amorphous Ga-Zn oxide (Ga:Zn = 5:1), Ga atom (bonded to 5 O; 3.28 Å from the defect) at an O vacancy (charge 0; the missing O was bonded to 2 Ga and 2 Zn; nearest metals Zn at 1.6 Å, Ga at 1.6 Å, Zn at 2.2 Å, Ga at 2.3 Å and Ga at 3.2 Å)
functional: r²SCAN
remark: not checked against measurements; a learned potential made the glass; with the core hole its sign may differ
Ga 1s binding energy shift in the initial-state approximation, relative to the Ga mean in the pristine film: 0.08 eV
initial-state contribution to the Ga 1s binding energy shift, referenced to the same atom with no defect present: -0.02 eV

TiBr4 over Ru(0001) partly covered by a (2×2) O adlayer of one-quarter monolayer in hcp threefold hollows, undissociated, 0.99 molecules/nm²
functional: r²SCAN+rVV10
remark: not checked against measurements; partly dissociated, with a bond stretched by over 18%; at best metastable, as a reacted form is lower in r2SCAN+rVV10; a bond of the surface opens
adsorption energy E_ads (negative = exothermic): -3.43 eV

surface reaction SiH2* → SiH* + H* on the Si-terminated PtSi(011) surface (axes b < a < c)
functional: harmonic transition-state theory on rev-vdW-DF2
remark: this method missed its lab check on barriers
lg(k_fwd/s⁻¹) at 200 °C: 7.3
lg(k_fwd/s⁻¹) at 300 °C: 8.3
lg(k_fwd/s⁻¹) at 400 °C: 9.0
log10 k_b (s⁻¹ per site, unit coverages) at 300 °C: 5.0

the reaction cyclo[CH2CH2CHCHCH]* → CpH* + H* on Ir(211)
functional: rev-vdW-DF2
TS C···H distance (bond cleavage): 1.41 angstrom
magnitude of the imaginary vibrational wavenumber at the saddle point, slab kept rigid: 579 cm-1
net Bader charge on the adsorbate in the activated complex: 0.01 e
change in forward activation energy on including zero-point energy: -0.13 eV

stack of monoclinic HfO2(010) between Pt(111) electrodes, interface #1
functional: r²SCAN
remark: one small model of the interface; the same calculation in HSE06 failed its lab check on electron barriers
Φ_B,p at the metal/oxide interface: 2.32 eV

amorphous HfO2 with 6.7 OH per nm², reaction O-H* + HfCp2Cl2 → O-Hf(C5H5)Cl2* + CpH (HfCp2Cl2 = dichlorobis(cyclopentadienyl)hafnium) at a full inhibitor layer of acetylacetone (enol) (bound by Hacac + OH* → C5H7O2* + H2O; 3.3 per nm²), less one molecule per cell,, 1.19 nm² cell
functional: ωB97M-V//r²SCAN+rVV10
remark: not checked against measurements; from a constrained structure, not a true saddle; one patch of a glass that a learned potential made
E_TS relative to the separated reactants: 1.97 eV
activation barrier from the adsorbed state: 2.75 eV
ΔE‡ shift of the TS level by the inhibitor (inhibited − uninhibited, best site on each): 2.63 eV

interstitial oxygen near the interface between Si4O5N2 and Si(001), 0.5 Å into the Si from interface 2, bonded to 2 Si at charge 0, Fermi level at the VBM of Si, against O2 molecules
functional: HSE06
remark: one site in one model; not checked against measurements
ΔH_f (q = 0): -4.26 eV

elementary step BN* → B* + N* on the Si-terminated (011) facet of IrSi (indexed in the cell with b < a < c)
functional: r²SCAN+rVV10//rev-vdW-DF2
remark: not checked against measurements
reaction energy E_rxn, non-interacting separate adsorbates: 2.46 eV

Ge(110), with one H on each top Ge atom, etch step (*Ge)(*GeH)2GeH + H2O(g) + H2O(g) → (*GeH)2GeH(OH) + *GeH + H2O(g) (H2O breaking the Ge-Ge back bond, with a second H2O as the proton's relay), 1.36 nm² cell
functional: RPBE//r²SCAN+rVV10
remark: not checked against measurements
total binding energy of the two coadsorbed reactants relative to the free molecules and surface (negative if bound): -0.09 eV
ΔE (separated reactants → separated products): 0.80 eV
reaction energy from separated reactants to separated products at the most favorable site found: 0.69 eV
E(adsorbed products) − E(separated reactants): 1.15 eV
desorption energy E_des of the volatile product: -0.36 eV

reaction Rh(C2H4)2(Cp)* → Rh(C2H4)2* + (Cp)* on Al/Rh-terminated RhAl(110)
functional: r²SCAN+rVV10//rev-vdW-DF2
remark: this method puts whole depositions too far uphill
reaction energy E_rxn, non-interacting separate adsorbates: -1.64 eV

L12 Rh3Zr (Pm-3m)
functional: r²SCAN+SOC
remark: not checked against measurements
A_FS (sum of spin-up and spin-down): 41.1 Å⁻²
Fermi velocity averaged over the Fermi surface: 5.60 ×10⁵ m/s
Fermi-level DOS per atom: 0.814 states/(eV atom)

In-Ga-Zn oxide (amorphous, 1:1:2 metal atomic ratio), O atom (bonded to 1 In and 3 Zn; 3.00 Å from the defect) at interstitial H (charge -1; as H on metal; nearest metals In at 1.8 Å, In at 1.9 Å, Zn at 2.2 Å, Zn at 2.9 Å and Zn at 3.2 Å)
functional: LAK on r²SCAN geometries
remark: such values missed their lab check; a learned potential made the glass; usually not the lowest form at this charge; includes a lasting rearrangement of the glass; the sign means little, as η is near 1
¹⁷O quadrupole coupling constant (C_Q): 1.76 MHz

MoSi2 (I4/mmm), shear displacement by [100] across the (011) plane, slip between atomic layers 1.00 Å apart, 3% tension along the plane normal, energies as enthalpies at fixed normal stress
functional: LDA on r²SCAN geometries
remark: not checked against measurements
unstable SFE with out-of-plane relaxation only: 1604 mJ/m²

Si0.5Ge0.5(100)-(2×1) with its dimer atoms each bearing one H, etch step (*Ge)2(*SiH)GeH + HF(g) → (*Ge)2(*SiH)GeF + H2(g) (HF replacing H), 1.22 nm² surface cell
functional: ωB97M-V//r²SCAN+rVV10 with a CCSD(T) cluster correction
remark: r2SCAN+rVV10 missed its lab check on barriers; a lower path may exist; one random arrangement of the alloy
activation energy from the adsorbed state: 1.85 eV
transition state energy with respect to the separated reactants: 1.66 eV
activation energy of the reverse reaction, measured from the adsorbed products: 1.94 eV
overall barrier including desorption (largest rise from any state to a later one): 1.85 eV

the gas-phase dissociative electron attachment e⁻ + PtI3 → PtI2⁻ + I
functional: ωB97M-V//ωB97X-D3(BJ)
remark: not checked against measurements; includes a large, rough spin-orbit shift
minimum energy thermochemically required for the reaction at 0 K: -2.60 eV

gas-phase dissociative ionization e⁻ + Mo(NtBu)Me → MoMe⁺ + NtBu + 2 e⁻
functional: ωB97M-V//ωB97X-D3(BJ)
remark: not checked against measurements
minimum energy thermochemically required for the reaction at 0 K: 11.27 eV

TaSi2 (P6222), randomly distributed O interstitials, concentration of 12.2 per 100 host sites, no thermal vibrations, isotropic average
functional: PBEsol + Kubo-Greenwood
remark: not checked against measurements; the interstitials may not be on their most stable site; another site could change it twofold or more
residual electrical resistivity: 257 μΩ cm
residual resistivity per unit defect concentration: 21 μΩ cm per % of sites

SiH adsorbate on Mo(111)
functional: RPBE//rev-vdW-DF2
remark: the same calculation in rev-vdW-DF2 missed its lab check
E_f (vs. SiH4(g), H2(g)): -1.69 eV

gas-phase reaction PbI4 → PbI3 + I
functional: a collision-limit estimate on ωB97M-V//PBE0-D3(BJ)
remark: not checked against measurements
common logarithm of an upper bound on the high-pressure-limit rate constant in s⁻¹ at 200 °C: 2.3
common logarithm of an upper bound on the high-pressure-limit rate constant in s⁻¹ at 300 °C: 5.0
common logarithm of an upper bound on the high-pressure-limit rate constant in s⁻¹ at 400 °C: 6.9

gaseous BMe2(NEtMe), name: (ethylmethylamino)dimethylborane
functional: ωB97M-V//ωB97X-D3(BJ)
remark: not checked against measurements
IP_ad: 8.29 eV

gas-phase ion-pair formation e⁻ + Ni(MeCp)(OH) → Ni(OH)⁺ + MeCp⁻ + e⁻
functional: B2GP-PLYP-D3(BJ)//ωB97X-D3(BJ)
remark: not checked against measurements
minimum energy thermochemically required for the reaction at 0 K: 10.19 eV

Rh(Me-amd)(CO)2 adsorbed on Rh(111), Me-amd: N,N'-dimethylacetamidinate
functional: rev-vdW-DF2
ZPE change on adsorption: -0.03 eV
Bader net charge Q_ads: -0.27 e
ΔΦ (after minus before adsorption) at one adsorbate per 1.57 nm²: -0.88 eV
highest-frequency harmonic mode of the adsorbate: 3039 cm-1

clean Si(001)-2x1, reaction SiH3CH3(g) → SiH3* + CH3* (dissociative adsorption; the two halves go to the two atoms of one dimer) at whichever two nearby dimer atoms give the lowest path (bare Si and bare Si), 2.36 nm² surface cell
functional: HSE06-D3(BJ)//r²SCAN+rVV10
remark: r2SCAN+rVV10 missed its lab check on barriers
activation energy from the adsorbed state: 1.29 eV
E_TS relative to separated reactants: 0.56 eV
E_a,rev: 2.99 eV
overall barrier height, largest energy difference between any state and a later, higher one: 1.29 eV

GaInZnO4 (R3m), antimony at the gallium position (SbGa), ordered structural model, uncharged defects at 1 × 10²⁶ m⁻³, orientation-averaged
functional: PBEsol (partly with r²SCAN force constants) + T-matrix and Boltzmann transport
remark: the same calculation in r2SCAN missed its lab check; the real, disordered material conducts heat much less well
lattice contribution to thermal conductivity at 300 K including boundary scattering with L_b = 20 nm: 4.52 W m⁻¹ K⁻¹
lattice contribution to thermal conductivity at 300 K including boundary scattering with L_b = 100 nm: 7.05 W m⁻¹ K⁻¹
lattice contribution to thermal conductivity at 300 K including boundary scattering with L_b = 1000 nm: 10.9 W m⁻¹ K⁻¹